| crystal | symmetry | case | method | remark | surface energy [J/m2] | experiment |
|---|---|---|---|---|---|---|
| PaC2 | I4/mmm | (001) surface, 15.2 Å film | r²SCAN | - | 1.7 | - |
| MgMnS2 | Cm, No. 8 | (010) surface plane, 7.3 Å film | PBE | not the ground state | 0.4 | - |
| GaAl2P3 | P3m1 | (11-20) surface, 7.7 Å film | r²SCAN | - | 1.0 | - |
| In3PAsSb | Imm2, No. 44 | (010) surface plane, 8.7 Å film | PBE | doubtful: it includes the strain energy of another functional's geometry | 0.4 | - |
| Ba3ZnP2S | P4/mmm, No. 123 | (110) surface plane, 13.2 Å film | PBEsol | doubtful: it includes the strain energy of another functional's geometry | 0.4 | - |
| rutile VO2 | P42/mnm | (100) surface, 11.4 Å film | LDA | doubtful: it includes the strain energy of another functional's geometry | 1.0 | - |
| InBi | F-43m, No. 216 | (110) surface plane, 9.5 Å film | optB88-vdW | doubtful: it includes the strain energy of another functional's geometry | 0.3 | - |
| orthorhombic tridymite (SiO2) | C222_1, No. 20 | (110) surface plane, 4.4 Å film | non-SCC DFTB (tight binding) | - | 0.7 | SiO2 (amorphous): mean surface energy = 0.259 J/m² (296 K, surface in air, HF solution calorimetry) |
| ordered In0.5Al0.5Bi | R-3m, No. 166 | (11-20) surface plane, 8.5 Å film | PET-MAD-S 1.6 (machine-learned potential) | - | 0.4 | - |
| LaNbO4 | I4_1/a, No. 88 | (001) surface plane, 11.7 Å film | PET-OMAD-S (machine-learned potential) | - | 0.4 | - |
| ordered W0.5Mo0.5Si2 | P4/mmm, No. 123 | (110) surface plane, 4.5 Å film | optB88-vdW | doubtful: it includes the strain energy of another functional's geometry | 2.2 | - |
| TiMoN2 | P-3m1, No. 164 | (10-10) surface plane, 7.4 Å film | r²SCAN | doubtful: it includes the strain energy of another functional's geometry | 2.2 | - |
| GaAl2PAs2 | P3m1, No. 156 | (11-20) surface plane, 5.9 Å film | PET-OMat-S (machine-learned potential) | - | 0.7 | - |
| FeRh2Ni | P-6m2, No. 187 | (11-20) surface plane, 5.2 Å film | PBEsol | doubtful | 3.0 | - |
| ThCu2Ge2 | I4/mmm, No. 139 | (100) surface plane, 4.1 Å film | r²SCAN | doubtful: it includes the strain energy of another functional's geometry | 1.5 | - |
| BiSb | R3m | (11-20) surface, 11.1 Å film | rSCAN | doubtful: it includes the strain energy of another functional's geometry | 0.4 | - |
| rhombohedral Al4C3 | - | (11-20) surface plane, 6.7 Å film | PBE | - | 1.8 | - |
| Pb4SnS3Te2 | I4mm, No. 107 | (010) surface plane, 6.2 Å film | optB88-vdW | doubtful: it includes the strain energy of another functional's geometry | 0.3 | - |
| MgPb | R-3m, No. 166 | (11-20) surface plane, 8.9 Å film | PBE | - | 0.5 | - |
| arsenopyrite-type RuSbTe | - | (001) surface plane, 6.1 Å film | PBEsol | - | 0.9 | - |
| Al2SiO5 | Cmcm, No. 63 | (001) surface plane, 4.5 Å film | PBEsol | - | 1.9 | - |
| HfSiC2 | R3m, No. 160 | (11-20) surface plane, 6.6 Å film | MACE-MPA-0+D3(BJ) (machine-learned potential) | - | 1.4 | - |
| Ti2AgCu | P4mm | (110) surface, 6.7 Å film | PET-OMAD-S (machine-learned potential) | - | 1.9 | - |
| rock-salt MgS | Fm-3m | (001) surface, 7.8 Å film | PBEsol | - | 0.5 | - |
| NiCuAl2 | P4/mmm, No. 123 | (110) surface plane, 8.2 Å film | PBE | - | 1.3 | - |
| ordered In0.6Al0.4P0.2As0.8 | R3m, No. 160 | (11-20) surface plane, 4.2 Å film | PBE | - | 0.4 | - |
| TiW4 | Fmmm | (010) surface, 4.5 Å film | EAM (force field) | - | 2.3 | - |
| ordered Sc0.5In0.5N | Pmmn, No. 59 | (010) surface plane, 4.6 Å film | PBE | - | 0.9 | - |
| Ga3As2Sb | Imm2, No. 44 | (100) surface plane, 8.3 Å film | PBE+rVV10L | doubtful: it includes the strain energy of another functional's geometry | 0.6 | - |
| wurtzite GaP | P6_3mc, No. 186 | (10-10) surface plane, 6.6 Å film | PBEsol | - | 0.7 | GaP (zinc-blende, F-43m): surface energy = 1.9 J/m² ((110) face) |
| Rh | - | (001) surface plane, 17.2 Å film | LDA | doubtful: it includes the strain energy of another functional's geometry | 3.0 | - |
| ferroelectric orthorhombic ZrO2 | - | (100) surface plane, 5.3 Å film | rigid-ion Morse (force field) | - | 2.1 | ZrO2 (monoclinic, P21/c): mean surface energy = 2.9 J/m² (surface enthalpy, hydrated surface, averaged over facets, calorimetry on nanoparticles) |